Calculated properties

We ran DFT (PBE) on SrAl₂PbO₆ (R32, No. 155) (remark: doubtful: it includes the strain energy of another functional's geometry) and found that its enthalpy of formation is -2.25 eV per atom. We ran EAM (force field) on Mo₅Ag (P2/m, No. 10) (+1% uniaxial strain parallel to [001]) and found that its E_strain is 1.326 meV atom⁻¹ and its uniaxial stress (+ tensile, − compressive) is 2.637 GPa. We ran DFT (PBEsol) on InSbSe3 (R3m) and found that its mean atomic volume is 24.3 A^3/atom. We ran DFT (PBEsol) on zincblende Si₀.₅Ge₀.₅ (F-43m, No. 216) and found that its mean atomic volume is 21.2 A^3/atom. When ordered AlSe₀.₅S₀.₅ (P-6m2, No. 187) (biaxial ε∥ = +4.5%, (0001) plane) is calculated with DFT-LDA, the hole conductivity effective mass (directional harmonic mean) is 0.410 m₀. We ran DFT (PBEsol) on K₂PdC₂ (P-3m1, No. 164) (biaxial ε∥ = -2.25%, (10-10) plane) (remark: doubtful) and found that its CBM effective mass is 0.34 m₀. When InAl₂B₂N₅ (R3m, No. 160) is calculated with DFT (PBEsol) (remark: doubtful), the static k value is 13.9. When ordered Mg₂Sn₀.₅Si₀.₅O₄ (C2/m, No. 12) is calculated with DFT (PBE), the calculated minimum direct band gap is 2.968 eV.